DFT results

ωB97M-V//PBE0-D3(BJ) predicts that the gas-phase reaction Zn(acac)2(NCMe) → Zn(acac)2 + MeCN (NCMe: acetonitrile, acac: acetylacetonato) (remark: not checked against measurements; a ligand is only loosely held) has a bond dissociation enthalpy (BDE) at 298 K of 21.9 kJ mol⁻¹, a ΔG (298 K, 1 bar) of -15 kJ mol⁻¹, a ΔG (500 K, 1 bar) of -43 kJ mol⁻¹ and a ΔG (700 K, 1 bar) of -71 kJ mol⁻¹.

rev-vdW-DF2 predicts that CpH adsorbed on N-terminated ε-TaN(10-11) (remark: this method missed its lab check) has an E$_{ad}$ (negative = bound) of -2.67 eV and a formation energy relative to CH$_4$(g) and H$_2$(g) of 3.33 eV.

r²SCAN with semicore states predicts that a Zn atom (bonded to 4 O at 1.87 to 2.30 Å) in amorphous indium-zinc oxide (1:1 In:Zn) (undefected host, quenched structure no. 3) (remark: such values missed their lab check; a learned potential made the glass; the sign means little, as η is near 1) has a C_Q(⁶⁷Zn) of 42.8 MHz.

r²SCAN-D4//ωB97X-D3(BJ) gives the gas-phase dissociation Mo(allyl)3 → Mo(allyl)2 + allyl (remark: not checked against measurements; a ground state's spin is unsure) a D_0 of 2.45 eV.

r²SCAN on r²SCAN+rVV10 geometries gives a slab model of the orthorhombic Pca21 Hf$_{0.5}$Zr$_{0.5}$O$_2$ (001) surface (free-standing, 6 cation layers) (polar c axis, alternating Hf and Zr planes, 1×2 supercell, 3 OH⁻ adsorbed on the positive surface and 3 H⁺ on the negative surface per 53 Å² cell) (remark: not checked against measurements; includes the effect of the field from its faces' net charge) a slab energy in excess of the bulk crystal and free H$_2$O at 0 K, divided by the total area of both surfaces of 0.809 J m-2 and an E$_{rel}$ w.r.t. monoclinic P21/c bulk and H$_2$O(g) at 0 K of 277.9 meV per cation.

r²SCAN-D4//ωB97X-D3(BJ) gives the gas-phase dissociation AcOtBu → tBu + OAc (parent molecule: tert-butyl acetate) (remark: not checked against measurements) a D_0 of 3.17 eV.

LAK on r²SCAN geometries gives an In atom (neighbours O at 2.07, 2.15, 2.21, 2.23 and 2.24 Å; nearest metal Zn at 3.16 Å; 5.44 Å from the defect) at an O vacancy (charge +1; the missing O was bonded to 1 In, 1 Ga and 1 Zn; nearest metals In at 2.3 Å, Zn at 2.3 Å, Ga at 2.6 Å, Zn at 3.2 Å and Ga at 3.6 Å) in amorphous In-Ga-Zn oxide (In:Ga:Zn = 1:3:2) (remark: not checked against measurements; a learned potential made the glass; it may ionize in a larger cell; the isotropic part lacks core polarization; this form is never the stable one in HSE06) an isotropic hyperfine parameter a for In-115 of 75.0 MHz, an A$_{min}$(¹¹⁵In) (hyperfine principal value of smallest magnitude) of 74.0 MHz, a ¹¹⁵In hyperfine coupling tensor principal component (intermediate in magnitude) of 75.0 MHz and a largest-magnitude principal value of the ¹¹⁵In hyperfine tensor of 75.0 MHz.

r²SCAN gives diffusion of interstitial C in RuAl (Pm-3m) (C surrounded by 2 Ru and 2 Al at the rate-determining saddle point for three-dimensional diffusion) a ħω of C (softer of two modes perpendicular to the path, fixed host) of 66 meV and a ħω of C (stiffer of two modes perpendicular to the path, fixed host) of 113 meV.

ωB97M-V//ωB97X-D3(BJ) predicts that the gas-phase dissociation MgCp⁺ → Mg + Cp⁺ (remark: not checked against measurements; unsure, as CCSD(T) disagrees) has a dissociation energy D_0 of 3.59 eV.

r²SCAN + Boltzmann transport with a constant mean free path predicts that BaPt4Ge12 (Im-3) (r2SCAN structure) (remark: this method missed its lab check) has a normal Hall coefficient at 295 K (low field, negative for n-type conduction) of 4.51 ×10⁻¹⁰ m³/C.

r²SCAN + Boltzmann transport predicts that CrB-type CaSi (remark: this method missed its lab check) has a phonon-limited electrical resistivity along a at 373 K of 52.4 uOhm cm, a b-axis phonon-limited resistivity at 373 K of 87.5 uOhm cm, an electron-phonon resistivity at 373 K along [001] of 30.8 uOhm cm and a phonon-limited electrical resistivity at 373 K, averaged over directions of 47.6 uOhm cm.

r²SCAN gives the Si-H pair (Si$_{\mathrm{Ge}}$–H$_{\mathrm{i}}$) in Ge (at the measured lattice, charge -1, C3v symmetry, atom: the defect's H, with 1 Si as neighbours) (remark: the cell may be too small) a largest eigenvalue of the on-site force-constant matrix (all other atoms held fixed) of 9.76 eV/Å², an on-site force constant along the intermediate principal axis (all other atoms fixed) of 2.46 eV/Å², a smallest eigenvalue of the on-site force-constant matrix with all other atoms held fixed of 2.45 eV/Å² and a harmonic zero-point energy difference (H minus D) of 58 meV.